DFT results

PW91 gives Al substituting for Si (site 1 of 3) in SnSi2Ge3 [P2] (1 in 8) (remark: doubtful: it includes the strain energy of another functional's geometry) a substitution energy of -0.1 eV.

rev-vdW-DF2 gives Si substituting for Bi (3-fold site) in β-BiI [C2/m] (1 in 12) a substitution energy of 1.4 eV.

DFT (PBE) predicts that a Zn atom occupying an Al lattice site (Zn$_{\mathrm{Al}}$) in zinc-blende aluminum monophosphide [F$\bar{4}$3m] (site fraction 1/16) (remark: doubtful) has a substitution energy of 1.6 eV.

DFT (LDA) gives a Zr atom occupying an Y lattice site (Zr$_{\mathrm{Y}}$) in tetragonal yttrium oxide chloride [P4/nmm] (site fraction 1/8) a substitution energy of 2.9 eV.

PBE+D3(BJ) gives a Hg atom occupying an In lattice site (Hg$_{\mathrm{In}}$) in GaInSe$_{2}$ [P$\bar{6}$m2] (site fraction 1/8) a substitution energy of 1.1 eV.

DFT (r2SCAN) predicts that a vanadium atom occupying a W lattice site in a sheet of tungsten(IV) sulfide (site fraction 1/12) (remark: doubtful: it includes the strain energy of another functional's geometry) has a substitution energy of 0.0 eV.

DFT (r2SCAN) gives a Li atom occupying a Zn lattice site (Li$_{\mathrm{Zn}}$) (site 3 of 3) in Mg$_{3}$S$_{5}$SeZn$_{3}$ [P3m1] (site fraction 1/9) a substitution energy of 0.5 eV.

DFT (PBE) gives a P atom occupying a S lattice site (P$_{\mathrm{S}}$) in InS$_{2}$Ta [P3m1] (site fraction 1/18) (remark: doubtful: it includes the strain energy of another functional's geometry) a substitution energy of 1.5 eV.

RPBE gives a C atom occupying a N lattice site (C$_{\mathrm{N}}$) (site 2 of 4) in α-trisilicon tetranitride (site fraction 1/16) (remark: doubtful: it includes the strain energy of another functional's geometry) a substitution energy of 2.8 eV.

MACE-MPA-0 (machine-learned potential) gives an Al atom occupying a Si lattice site (Al$_{\mathrm{Si}}$) in GePd$_{2}$Si [Pmc2$_{1}$] (site fraction 1/8) a substitution energy of -0.6 eV.

PET-OMat-S (machine-learned potential) predicts that a Ge atom occupying an Al lattice site (Ge$_{\mathrm{Al}}$) in AlGa$_{2}$InO$_{6}$ [R3] (site fraction 1/4) has a substitution energy of 4.3 eV.

DFT (PBE) gives a Rb atom occupying a Cs lattice site (Rb$_{\mathrm{Cs}}$) in perovskite caesium cadmium fluoride (site fraction 1/8) a substitution energy of 0.1 eV.